DFT-HSE06 predicts that vanadium chromium phosphide (VCrP₈) [C2, #5] (remark: doubtful: a missing or small moment may come from starting with too little spin, or none) has a D(E) averaged from about 0.2 eV below to about 0.2 eV above EF of 0.245 states/eV per atom.
DFT-r2SCAN predicts that Ta₃Mo₄ intermetallic [I4mm, #107] has a D(E) averaged from about 0.2 eV below to about 0.2 eV above EF of 0.544 states/eV per atom and a ΔE relative to I4/mmm of 49.33 meV atom⁻¹.
PBEsol+SOC predicts that calcium iron silver silicide (CaFeAgSi₂) [I4̄m2, #119] (remark: not the ground state) has a D(E) averaged from about 0.2 eV below to about 0.2 eV above EF of 0.718 states/eV per atom, a largest local magnetic moment (spin contribution) of 1.907 μ_B and a magnitude of the largest atomic orbital magnetic moment of 0.053 μ_B.
DFT (LDA) gives platinum zinc germanide (PtZn₂Ge) [P6₃/mmc, #194] ((0001) in-plane biaxial strain of -1.5%) a D(E) averaged from about 0.2 eV below to about 0.2 eV above EF of 0.188 states/eV per atom.